Q: What does RPBE//r2SCAN+rVV10 give for the reaction HfCp2Me2 → Hf(C5H5)Me2* + C5H5* (HfCp2Me2 = bis(cyclopentadienyl)dimethylhafnium) on bare TiN(100) surface (cell footprint 1.16 nm²) (remark: r2SCAN+rVV10 missed its lab check on barriers)?
A: The energy barrier with respect to the adsorbed state is 1.87 eV and the apparent barrier (transition state vs. separated reactants) is 2.32 eV.

Q: What does RPBE//r2SCAN+rVV10 give for the reaction PH2* → PH* + H* (decomposition of an adsorbed fragment; the group's H moves to a surface Ge atom that is two bonds from its site, and its P atom bonds to a surface Ge atom that is two bonds from its site) at the two atoms of one dimer (Ge-PH2 and Ge-H) on otherwise clean Si(001)-2×1, with its top layer of Ge (2.36 nm² cell) (remark: r2SCAN+rVV10 missed its lab check on barriers; a spin crossing wasn't calculated; a state with two lone dangling bonds may have a lower, spin-polarized form)?
A: The activation energy is 1.36 eV and the activation energy for the back reaction is 0.64 eV.

Q: What does HSE06-D3(BJ)//r2SCAN+rVV10 with a ωB97M-V cluster correction give for the etch step (*N)2(*NH)SiF + H2O(g) → (*N)2SiF(OH)···*NH2 (H2O adding across the Si-N back bond (to *NH); biaxially strained by -2%) on β-Si$_{3}$N$_{4}$(0001) (NH$_{2}$: 6.0 nm⁻², NH: 6.0 nm⁻²) (computational cell spanning 1.44 nm² in the surface plane) (remark: r2SCAN+rVV10 missed its lab check on barriers)?
A: The reaction barrier measured from the adsorbed initial state is 1.92 eV, the E(TS) − E(separated reactants) is 1.50 eV and the energy barrier for the reverse reaction is 0.80 eV.

Task: estimate the rev-vdW-DF2//r2SCAN+rVV10 result for the ligand transfer F* + Hhfac → hfac* + HF, which hands hfac to a top Mg atom (originally bonded to 5 F) on MgF$_{2}$(110) surface (simulation cell with a 1.58 nm² cross-section parallel to the surface) (remark: r2SCAN+rVV10 missed its lab check on barriers; a lower path may exist; the products lie above the transition state; the saddle covers only part of the step).
Answer: E$_{a}$ from the initial state of the path 0.38 eV and energy of the transition state relative to the isolated reactants -0.77 eV

Q: What does HSE06-D3(BJ)//r2SCAN+rVV10 give for the reaction SiH4(g) + Cl* → H* + SiH3Cl(g) (exchange with a surface group; the two bonds swap partners) at a surface Si atom that is rebonded to a step on stepped Si(001)-2x1:Cl surface, SB steps, rebonded edge structure (cell cross-section 4.73 nm² parallel to the surface) (remark: not checked against measurements)?
A: The activation energy with respect to the adsorbed reactant is 1.64 eV, the apparent activation energy (TS relative to the separated reactants) is 1.31 eV, the barrier for the back reaction of the adsorbed products is 1.46 eV and the overall reaction barrier, maximum energy rise from any state to a subsequent state, including product desorption is 1.64 eV.

Task: estimate the ωB97M-V//r2SCAN+rVV10 result for the reaction O-H* + InMe3 → O-InMe2* + CH4 (first ligand exchange) on α-cristobalite SiO$_{2}$(101) surface with a single-silanol density of 4.9 nm⁻² (cell cross-section 1.63 nm² parallel to the surface) (remark: r2SCAN+rVV10 missed its lab check on barriers).
Answer: activation energy with respect to the adsorbed reactant 0.72 eV, apparent activation energy (TS relative to the separated reactants) -0.13 eV, barrier for the back reaction of the adsorbed products 1.89 eV and overall reaction barrier, maximum energy rise from any state to a subsequent state, including product desorption 0.72 eV

Q: What does r2SCAN on r2SCAN+rVV10 geometries give for the reaction Si-C + H2O → Si-OH + H-C of one molecule with one Si-C bond in a-SiCN:H with 39 at.% H (modeled as Si$_{36}$N$_{22}$C$_{28}$H$_{54}$) (via the lowest-energy TS located among the bonds studied) (remark: barely checked against measurements; the glass is a bond-switching model; probably about 0.2 eV too low, to judge by coupled cluster on molecules)?
A: The barrier to reaction from the molecule's energetically most favourable state beside the bond is 0.96 eV.

Task: estimate the PBE0-D3(BJ) on r2SCAN+rVV10 geometries result for the reaction Hf-N + NH3 → Hf-NH2 + H-N of one molecule with one Hf-N bond in Hf$_{2}$Si$_{2}$O$_{5}$N$_{2}$ (amorphous) (one representative reaction site, 2 Å bond, target Hf linked to 5 O and 1 N, leaving-group N linked to 2 Si and 1 Hf at 100° and 139° to that bond) (remark: barely checked against measurements; a learned potential made the glass; other bonds change too; probably about 0.2 eV too low, to judge by coupled cluster on molecules; the search is unsure in glasses with a metal; includes the molecule's move from another atom, where it may react more easily; the attacked bond doesn't fully break; a higher saddle may lie on the way).
Answer: barrier to reaction from the molecule's energetically most favourable state beside the bond 1.43 eV

Q: What does HSE06-D3(BJ)//r2SCAN+rVV10 give for the reaction C2H5O* → C2H4 + OH* at a full inhibitor layer of ethanol (bound by EtOH + OH* → C2H5O* + H2O; 5.6 per nm²) on Cu$_{2}$O(100) with bridging OH at an areal density of 5.6/nm², standing in for copper's native oxide (cell footprint 1.43 nm²) (remark: r2SCAN+rVV10 missed its lab check on layers' densities and losses)?
A: The activation barrier is 3.10 eV, the ΔE$_{rxn}$ (adsorbed products) is 0.67 eV, the ΔE$_{r}$ (gaseous product desorbed) is 0.98 eV and the byproduct desorption energy, E$_{des}$ is 0.31 eV.

Q: What does ωB97M-V//r2SCAN+rVV10 give for the reaction C11H19O2* + H* → Hthd at a full inhibitor layer of 2,2,6,6-tetramethyl-3,5-heptanedione (enol) (bound by Hthd + OH* → C11H19O2* + H2O; 1.8 per nm²) on amorphous Al2O3 with 7.2 OH per nm² (1.11 nm² cell) (remark: r2SCAN+rVV10 missed its lab check on layers' densities and losses; crowded by its periodic images; one patch of a glass that a learned potential made; the slab has a lower form)?
A: The activation barrier is 1.45 eV.

Task: estimate the RPBE//r2SCAN+rVV10 result for the ligand transfer F* + AlCl(CH3)2 → CH3* + AlFCl(CH3), which hands CH3 to a top Hf atom (originally bonded to 6 F) on a-HfOF$_{2}$ (simulation cell with a 1.39 nm² cross-section parallel to the surface) (remark: r2SCAN+rVV10 missed its lab check on barriers; a higher saddle may lie on the way; a lower path may exist; one site of one small amorphous model; the barrier may be largely the molecule's release from another site).
Answer: reaction barrier with respect to the adsorbed reactant 1.19 eV, energy of the transition state relative to the isolated reactants 0.73 eV, E$_{TS}$ − E$_{products}$(ads) 1.35 eV and overall activation energy with desorption included, taken as the largest climb from any state to a later one 1.19 eV

Task: estimate the rev-vdW-DF2//r2SCAN+rVV10 result for the reaction Si2H6(g) → Si2H5* + H* (dissociative adsorption; Si2H5 goes to the Ge atom and H to the Sn atom) at the two atoms of one dimer (bare Ge and bare Sn) on hydrogen-passivated (2×1) reconstruction of the germanium (001) surface, outside the reaction site (cell cross-section 2.56 nm² parallel to the surface) (remark: r2SCAN+rVV10 missed its lab check on barriers; a lower path may exist).
Answer: activation energy with respect to the adsorbed reactant 0.81 eV, apparent activation energy (TS relative to the separated reactants) 0.42 eV, activation energy for the back reaction 1.40 eV and overall barrier height, largest energy difference between any state and a later, higher one 0.81 eV

Task: estimate the HSE06-D3(BJ)//r2SCAN+rVV10 result for the reaction Cl* + H* → HCl(g) (recombinative desorption) at the two atoms of one dimer (Si-Cl and Sn-H) on clean Si(001)-(2×1) apart from the reaction site (cell cross-section 2.36 nm² parallel to the surface) (remark: r2SCAN+rVV10 missed its lab check on barriers).
Answer: activation energy 1.87 eV, barrier for the back reaction of the adsorbed products 0.20 eV and overall reaction barrier, maximum energy rise from any state to a subsequent state, including product desorption 2.04 eV

Q: What does ωB97M-V//r2SCAN+rVV10 give for the reaction Si2H6(g) → SiH3* + SiH3* (dissociative adsorption; SiH3 goes to the Si atom and SiH3 to the Ge atom) at the two atoms of one dimer (bare Si and bare Ge) on otherwise H-covered Si0.75Ge0.25(001)-2×1, strained to the lattice of Si (−1.0%) (2.36 nm² cell) (remark: r2SCAN+rVV10 missed its lab check on barriers; one random arrangement of the alloy)?
A: The activation energy with respect to the adsorbed reactant is 0.87 eV, the apparent activation energy (TS relative to the separated reactants) is 0.26 eV, the activation energy for the back reaction is 2.80 eV and the overall barrier height, largest energy difference between any state and a later, higher one is 0.87 eV.

Q: What does r2SCAN+rVV10 give for the reaction O-H* + Hf(NEtMe)4 → O-Hf(NEtMe)3* + HNEtMe (first ligand exchange) on hydroxylated monoclinic HfO$_{2}$(001) with 7.6 bridging OH/nm² (cell cross-section 1.06 nm² parallel to the surface) (remark: this method missed its lab check on barriers; no saddle was found; the barrier from the intact adsorbed state is unknown)?
A: The activation barrier relative to the start of the reaction pathway is 0.00 eV and the overall reaction barrier, maximum energy rise from any state to a subsequent state, including product desorption is 0.76 eV.

Q: What does rev-vdW-DF2 on r2SCAN+rVV10 geometries give for the reaction Zr-O + H2O → Zr-OH + H-O of one molecule with one Zr-O bond in Zr$_{2}$Al$_{2}$O$_{7}$ (amorphous) (for one 2.18 Å Zr–O bond chosen for its low-energy transition state, attacked Zr coordinated by 6 O, leaving O by 3 Zr, Zr–O–Zr angles 104° and 133° to that bond) (remark: barely checked against measurements; a learned potential made the glass; other bonds change too; probably about 0.2 eV too low, to judge by coupled cluster on molecules; the search is unsure in glasses with a metal; includes the molecule's move from another atom, where it may react more easily; next to no barrier is left with zero-point energy; the attacked bond doesn't fully break; a higher saddle may lie on the way)?
A: The barrier to reaction from the molecule's energetically most favourable state beside the bond is 0.01 eV.